Calculated properties

When vacancy-mediated migration of Pt in HfC (Fm-3m) (on Hf's site, paired with a vacancy of Hf) is calculated with optB86b-vdW on r2SCAN geometries (remark: the same calculation in r2SCAN missed its lab check; an upper bound), the activation energy of diffusion at a fixed vacancy concentration is 3.58 eV.
When vacancy-mediated migration of Ag in ScAl (Pm-3m) (on Sc's site, paired with a vacancy of Sc) is calculated with RPBE on r2SCAN geometries (remark: the same calculation in r2SCAN missed its lab check; the whole cell distorts, so it may depend on the cell's size; an upper bound), the activation energy of diffusion at a fixed vacancy concentration is 1.29 eV.
We ran optB86b-vdW on r2SCAN geometries on vacancy-mediated migration of Ni in Ti2AlC (P6_3/mmc) (on Al's site, paired with a vacancy of Al) (remark: the same calculation in r2SCAN missed its lab check; a lower path may be missing) and found that its activation energy of diffusion at a fixed vacancy concentration is 0.66 eV.
When vacancy-mediated migration of La in CoSi2 (Fm-3m) (on Si's site, paired with a vacancy of Si) is calculated with PBEsol on r2SCAN geometries (remark: the same calculation in r2SCAN missed its lab check; a structure wasn't relaxed in its final electronic state; an upper bound), the activation energy of diffusion at a fixed vacancy concentration is -0.39 eV.
When vacancy-mediated migration of Zn in ZrB2 (P6/mmm) (on Zr's site, paired with a vacancy of Zr) is calculated with r2SCAN meta-GGA (remark: this method missed its lab check; may not be converged with the cell's size), the activation energy of diffusion at a fixed vacancy concentration is 4.57 eV.
When vacancy-mediated migration of Cr in Mo3Si (Pm-3n) (on Mo's site, paired with a vacancy of Mo) is calculated with r2SCAN meta-GGA (remark: this method missed its lab check), the activation energy of diffusion at a fixed vacancy concentration is 2.65 eV.
We ran optB86b-vdW on r2SCAN geometries on vacancy-mediated migration of Ag in MoC (P-6m2) (on Mo's site, paired with a vacancy of Mo) (remark: the same calculation in r2SCAN missed its lab check) and found that its activation energy of diffusion at a fixed vacancy concentration is 2.47 eV.